Simulation summary

hole-induced peroxide defect in amorphous In₂O₃ (self-trapped holes, net charge +2), on atoms within a few angstroms of one oxygen site at the valence band top, originally bonded to indium atoms at 2.09, 2.15 and 2.25 Å / HSE (remark: a learned potential made the glass; not checked against measurements, and a related check on crystals missed; a single hole may be bound too weakly; one site in one model; includes a lasting rearrangement of the glass) / effective Hubbard correlation energy U of the defect: -0.66 eV
intact O₂ molecule in the interstitial space of amorphous In–Ga–Zn oxide (In/Ga/Zn = 1/1/2), at a site beside a void where it rests at charge 0 as a triplet O2 molecule, with O bonded to no metal, and O bonded to Zn at 2.36 Å, Zn at 2.44 Å / HISS (remark: a learned potential made the glass; not checked against measurements, and a related check on crystals missed; one site in one model) / effective Hubbard correlation energy U of the defect: 0.04 eV
intact O₂ molecule in the interstitial space of amorphous In–Ga–Zn oxide (In/Ga/Zn = 5/1/3), at the edge of a void, where it stays an S = 1 O₂ molecule at net charge 0, neither O attached to a metal atom / HSE06 (relaxed in HSE06) (remark: a learned potential made the glass; not checked against measurements, and a related check on crystals missed; one site in one model; includes a lasting rearrangement of the glass) / effective Hubbard correlation energy U of the defect: 0.51 eV
N_O in amorphous In-Ga-Zn-O (In:Ga:Zn = 2:1:2), on a threefold-coordinated O site with Ga (1.82, 1.85 Å) and Zn (1.98 Å) neighbors in the pristine host / HSE06 (relaxed in HSE06) (remark: a learned potential made the glass; not checked against measurements, and a related check on crystals missed; one site in one model) / effective Hubbard correlation energy U of the defect: 0.02 eV